niobium diarsenide (NbAs₂) [C2/m], (110) surface plane, d_slab = 6.2 Å by DFT (PBEsol) => mean nearest-neighbour distance 2.603 Å, slab thickness between the outermost nuclei 5.280 Å, shortest interatomic distance d_min 2.577 Å
Al₃As₂Sb [Imm2], (010) surface plane, d_slab = 18.6 Å by revTPSS => CBM depth below vacuum 4.39 eV
gold (Au), (001) surface plane, d_slab = 6.1 Å by RPBE => workfunction 4.95 eV [measured: work function 5.47 eV (fcc, single crystal, (001) face)]
rock-salt thorium nitride, (001) surface plane, d_slab = 10.2 Å by DFT (PBEsol) => N(E) within ~0.2 eV of EF 0.554 states/eV per atom
InGaSbBi [R3m] by DFT (PBEsol) => mean atomic volume 33.2 Å3/atom
NaCl-type stannous selenide by MACE-MPA-0 (machine-learned potential) => maximum zone-centre vibrational frequency of the computational cell 70.73 cm⁻¹
KSrCl3 [P4/mbm] by r2SCAN meta-GGA => formation enthalpy -2.54 eV per atom
CoNi₂Si₆ [Immm], (100) surface plane, d_slab = 3.8 Å by r2SCAN meta-GGA (remark: doubtful) => N(E) within ~0.2 eV of EF 0.274 states/eV per atom
Ge₂PBr, selenium-on-bromine substitution (Se_Br) in a sheet, substituted fraction x = 1/8 by DFT (PBE) (remark: doubtful) => workfunction 5.27 eV
Cd₂HgS₃ [P3m1] by r2SCAN meta-GGA => arithmetic mean of the Voigt and Reuss shear moduli 16.21 GPa, VRH-averaged elastic modulus E 44.61 GPa, elastic stiffness coefficient c11 87.66 GPa, elastic stiffness coefficient c12 49.09 GPa, elastic stiffness coefficient c13 43.36 GPa, elastic stiffness coefficient c33 92.52 GPa
tetragonal lead(II) titanate, neutral oxygen vacancy defect (Vac_O) (next to 2 Ti), relative to the pure elements, supercell of 30 atoms by PW91 (remark: doubtful: it includes the strain energy of another functional's geometry) => E_form 4.83 eV
monoclinic caustic soda, (010) surface plane, d_slab = 5.1 Å by DFT (PBE) => CBM depth below vacuum 1.65 eV
chalcopyrite LiInTe2 [I-42d], neutral Te vacancy, 32-atom cell, from the pure elements by DFT-LDA (remark: doubtful: it includes the strain energy of another functional's geometry) => E_form 2.00 eV
Ti₂NbN₃ [Immm], (001) surface plane, d_slab = 4.5 Å by DFT (PBE) => calculated band-gap energy 0.00 eV
Hf₂ZrSe₃S₃, 2D sheet by DFT (PBEsol) => mean nearest-neighbour distance 2.570 Å, height difference Δz between the highest and lowest atoms 3.213 Å, lattice parameter a 6.341 Å, b 10.99 Å, mean interatomic distance between selenium and its 3 nearest neighbouring atoms 2.667 Å, mean interatomic distance between sulfur and its 3 nearest neighbouring atoms 2.532 Å
Na₂CuF₄ [P2₁/c], neutral oxygen at an interstitial site (Oᵢ), 28 atoms per supercell by HSE06 hybrid DFT => calculated ε(lowest unoccupied) − ε(highest occupied) 1.853 eV, net spin magnetic moment per cell 4 μB, largest on-site spin moment 1.012 μB